DFT (r2SCAN) run on ZnGa4 (space group P-421c) finished: plasma energy = 8.06 eV, rms Fermi velocity ⟨v_F²⟩^(1/2) = 11.1 ×10⁵ m/s, product of electrical resistivity ρ and carrier mean free path λ = 9.07 ×10⁻¹⁶ Ω m², lowest free-carrier plasma energy = 5.98 eV, largest principal value of ωp = 8.91 eV, ρ0λ along the best axis = 7.59 ×10⁻¹⁶ Ω m²
DFT (r2SCAN) run on Ba₃InGaSi₂ (space group Imm2, No. 44) finished: rigidity modulus = 23.0 GPa, modulus of elasticity in tension = 57.0 GPa, Poisson ratio (ν) = 0.24, crystallographic density Dx = 4.79 g/cc, B = 36.6 GPa, universal elastic anisotropy index = 0.49
r2SCAN + SOC run on Mg₃WO₆ (space group P2₁/c, No. 14) finished: electronic band gap at the r2SCAN+SOC level = 3.57 eV
hybrid DFT (HSE06) run on orthorhombic perovskite KMnF₃ (space group Pnma, No. 62) finished: calculated Eg^dir = 5.32 eV